Calculated properties

We ran HSE06-D3(BJ)//r2SCAN+rVV10 on the reaction SiH4(g) → SiH3* + H* (dissociative adsorption) at the two atoms of one dimer (bare Si and bare Si) on clean strained Si(001)-(2×1), ε∥ = +1.5% (2.44 nm² slab cell) (remark: r2SCAN+rVV10 missed its lab check on barriers) and found that its forward reaction barrier from the adsorbed state is 0.21 eV, its saddle-point energy relative to the separated reactants is -0.27 eV and its activation energy of the reverse reaction is 2.03 eV.

When a single Mo adatom on α-cristobalite SiO2(101) with 2.4 OSiMe3 and 2.4 OH per nm² (unreacted with the surface) is calculated with r2SCAN+rVV10 (remark: this method missed its lab check; an atom lies within the surface), the adatom adsorption energy vs. free atom, sign chosen so that positive means bound is 0.44 eV.